{"formula": "Cs2PdSb2 (010) surface", "sg": "Cmcm, #63", "case": "22.6 Å thick film", "xc": "DFT (LDA)", "ionization energy [eV]": 2.6}
{"formula": "TaCu2 (11-20) surface", "sg": "P6/mmm, #191", "case": "8.4 Å thick film", "xc": "DFT-r2SCAN", "calculated band gap [eV]": 0.0}
{"formula": "Ag3AuHg4S4", "sg": "P-1", "xc": "DFT-r2SCAN", "formation energy [eV/atom]": -0.2}
{"formula": "TiRh3", "sg": "Pm-3m", "case": "Hf substituting for Ti, 1 in 8", "xc": "DFT-HSE06", "substitution energy [eV]": -0.4}